- gas-phase dissociative electron attachment e⁻ + ZnCl2(NHMe2) → ZnCl(NHMe2) + Cl⁻: ωB97M-V//ωB97X-D3(BJ) (remark: not checked against measurements) 0 K thermochemical limit for the reaction 1.11 eV
- HfCp(NMe2)3 adsorbed on hydroxylated rutile SnO2(110), with 4.7 terminal OH and 4.7 bridging OH per nm², molecular adsorption, coverage 0.78 nm⁻²: rev-vdW-DF2//r2SCAN+rVV10 (remark: not checked against measurements; the gap nearly closes, so it's sensitive to the cell and method; depends on the slab's thickness; at best metastable, as a reacted form is lower in r2SCAN+rVV10) adsorbate binding energy E_b (more negative = stronger binding) -0.83 eV
- gaseous WCl6, name: tungsten hexachloride: ωB97M-V//ωB97X-D3(BJ) W-centred 5d character of the orbital holding the additional electron in the structurally relaxed anion 62 %, Cl-centred 3p character of the orbital holding the additional electron in the structurally relaxed anion 35 %, RMS radius of the excess-electron orbital in the relaxed anion 1.8 Å
- cyclic surface species [CH(SiH₃)CHCHCHCH] on the Si termination of Mo₃Si(110): rev-vdW-DF2 (remark: this method missed its lab check) adsorption energy ΔE_ads (exothermic negative) -2.02 eV, formation energy (gas-phase references: SiH₄, CH₄, H₂) 3.97 eV